Simulation summary

Compound, Space group, System, Theory, Remark, Result
monoclinic Sn₃ZrS₇Se, Pm, -, rVV10, -, formation energy from the elements -0.73 eV/atom
orthorhombic Mn₄ScLuC₄, F222, -, SOGGA11, -, mean atomic volume 11.3 Å³/atom
monoclinic Zn₉Hf₂Sc, C2/m, "Cd dopant on a Zn site (Cd_Zn) (site 2 of 3), 1 out of 27", HSE06, -, density of states N(E) averaged over approximately EF ± 0.4 eV 0.497 states/eV per atom
monoclinic Cd₂UO₅, C2/c, "neutral native U interstitial (Uᵢ), 32-atom simulation cell", PBEsol+SOC, "doubtful: the moment doesn't fit the electron count, so bands are partly filled on this k-mesh", M_tot per cell 4.51 Bohr magnetons; maximum local spin moment 1.156 Bohr magnetons; largest orbital moment magnitude on any atom 1.370 Bohr magnetons